According to LDA, a sheet of W2Se3S (Cm) (1 layer) (remark: doubtful: it includes the strain energy of another functional's geometry) has a ΔE$_{f}$ of -0.61 eV/atom.

According to WC, MgHgSi2S5O (P1) has a ΔE$_{f}$ of -0.90 eV/atom.

At the PBE level, Lu$_{2}$AlGaO$_{6}$ (R3, no. 146) (remark: doubtful: it includes the strain energy of another functional's geometry) shows a ΔE$_{f}$ of -2.86 eV/atom.

At the PBEsol level, ScInGa$_{2}$Al$_{4}$O$_{12}$ (P1, no. 1) shows a ΔE$_{f}$ of -2.66 eV/atom.

According to PBE, TiTaVMoSi$_{8}$ (Pmm2, no. 25) has a ΔE$_{f}$ of -0.31 eV/atom.

According to PET-OMAD-S (machine-learned potential), W$_{3}$Mo$_{3}$B$_{2}$P$_{2}$ (Amm2, no. 38) has a ΔE$_{f}$ of -0.30 eV/atom.

According to PBEsol, a 2D sheet of Bi$_{2}$Sb$_{4}$Te$_{9}$ has a ΔE$_{f}$ of -0.12 eV/atom.

According to PBEsol+D3(BJ), K4CuAlF8 (C2/m) (remark: doubtful: it includes the strain energy of another functional's geometry) has a ΔE$_{f}$ of -2.76 eV/atom.

At the PBEsol level, CdZnSnO$_{4}$ (Imma, no. 74) shows a ΔE$_{f}$ of -1.35 eV/atom.

According to RPBE, In$_{2}$AlGa$_{2}$As$_{4}$Sb (Cm, no. 8) (remark: doubtful: it includes the strain energy of another functional's geometry) has a ΔE$_{f}$ of -0.25 eV/atom.

At the PET-OMat-S (machine-learned potential) level, GaAlP$_{2}$ (P3m1, no. 156) shows a ΔE$_{f}$ of -0.52 eV/atom.

According to PBE, CdHgSTe (R3m) (remark: doubtful: it includes the strain energy of another functional's geometry) has a ΔE$_{f}$ of -0.26 eV/atom.

According to MACE-MPA-0 (machine-learned potential), HfZrTi$_{2}$O$_{8}$ (P1, no. 1) has a ΔE$_{f}$ of -3.39 eV/atom.

At the LDA level, FeCoNi (I4mm, no. 107) (remark: doubtful: it includes the strain energy of another functional's geometry) shows a ΔE$_{f}$ of 0.07 eV/atom.

At the r²SCAN level, In$_{2}$Ga$_{2}$PSb$_{2}$As (P1, no. 1) (remark: doubtful: it includes the strain energy of another functional's geometry) shows a ΔE$_{f}$ of -0.30 eV/atom.

At the PBEsol level, SnGeSeTe (Cm, no. 8) shows a ΔE$_{f}$ of -0.24 eV/atom.